DFT results

r²SCAN run on orthorhombic Mg6Pt2Au (space group Immm, orthorhombic) finished: states at the Fermi level per eV per atom of its element (Pt 5d) = 0.10, states at the Fermi level per eV per atom of its element (Au 5d) = 0.029
r²SCAN run on hexagonal Ti3Ni2IrAl3 (space group P-62m, hexagonal) finished: states at the Fermi level per eV per atom of its element (Ti 3d) = 0.55, states at the Fermi level per eV per atom of its element (Ni 3d) = 0.46, states at the Fermi level per eV per atom of its element (Ir 5d) = 0.22, states at the Fermi level per eV per atom of its element (Al 3p) = 0.16
r²SCAN run on rhombohedral LaCoNi2Ga4 (space group R-3m, rhombohedral) finished: states at the Fermi level per eV per atom of its element (La 5d) = 0.73, states at the Fermi level per eV per atom of its element (La 4f) = 0.12, states at the Fermi level per eV per atom of its element (Co 3d) = 0.70, states at the Fermi level per eV per atom of its element (Ni 3d) = 0.46, states at the Fermi level per eV per atom of its element (Ga 4s) = 0.033, states at the Fermi level per eV per atom of its element (Ga 4p) = 0.25
r²SCAN run on tetragonal ScHfZnIn (space group P4mm, tetragonal) finished: states at the Fermi level per eV per atom of its element (Sc 3d) = 0.73, states at the Fermi level per eV per atom of its element (Hf 5d) = 0.77, states at the Fermi level per eV per atom of its element (Zn 3d) = 0.009, states at the Fermi level per eV per atom of its element (In 5s) = 0.008, states at the Fermi level per eV per atom of its element (In 5p) = 0.10
r²SCAN run on Ca3CuAl3 (space group C2/m) finished: states at the Fermi level per eV per atom of its element (Ca 3d) = 0.50, states at the Fermi level per eV per atom of its element (Cu 3d) = 0.12, states at the Fermi level per eV per atom of its element (Al 3p) = 0.76
r²SCAN run on rhombohedral Sr2Ni16Ga (space group R3m, rhombohedral) finished: states at the Fermi level per eV per atom of its element (Sr 4d) = 0.21, states at the Fermi level per eV per atom of its element (Ni 3d) = 1.05, states at the Fermi level per eV per atom of its element (Ga 4s) = 0.13, states at the Fermi level per eV per atom of its element (Ga 4p) = 0.21
r²SCAN run on Ti5Al2Sn (space group I4/mcm) finished: states at the Fermi level per eV per atom of its element (Ti 3d) = 1.06, states at the Fermi level per eV per atom of its element (Al 3p) = 0.19, states at the Fermi level per eV per atom of its element (Sn 5s) = 0.006, states at the Fermi level per eV per atom of its element (Sn 5p) = 0.12
r²SCAN run on rhombohedral Sr3Y3ScS8 (space group R-3m, rhombohedral) finished: states at the Fermi level per eV per atom of its element (Sr 4d) = 0.30, states at the Fermi level per eV per atom of its element (Y 4d) = 0.68, states at the Fermi level per eV per atom of its element (Sc 3d) = 0.58, states at the Fermi level per eV per atom of its element (S 3p) = 0.041